Computed values

* Ge2SnSiO8 in P1, 2 + 2 superlattice: RPBE calculated electronic band gap 2.56 eV